DFT results

Calculations on a silicon vacancy near the interface of SiO₂ with the (001) surface of relaxed Si₀.₅Ge₀.₅ (distance into Si₀.₅Ge₀.₅ from interface 2: 4.9 Å, first coordination shell of 2 Ge and 2 Si) with DFT (r2SCAN) (remark: one site in one model; the defect moves or rebonds away from this site; its rebonding leaves an atom further out short of a bond; the same calculation in HSE06 missed its lab check) yield an Et − Ev (0/-2), Si₀.₅Ge₀.₅ of 0.03 eV.